{"formula": "LiGaSi2O6 clinopyroxene", "sg": "C2/c, no. 15", "case": "oxygen-site fluorine (F_O), site 8f at 0.13 0.26 0.67", "xc": "r2SCAN with HSE06 band edges", "remark": "The perfect crystal gains by a distortion that a defect or a carrier set off in another calculation, so it is probably unstable at 0 K, and these numbers are for the undistorted form", "unpaired electrons (charge +1)": 0.00, "unpaired electrons (charge 0)": 1, "unpaired electrons (charge -1)": 0.00}